Crystal  System  Method  Remark  Isotropic C-13 hyperfine coupling of the atom with the most spin (charge state -3) [MHz]
Si vacancy near the SiO$_{2}$/4H-SiC(1-100) interface  at a depth of 3.7 Å in the 4H-SiC from interface 1, site bound to 4 C  HSE06  one site in one model; this method missed its lab check  122.1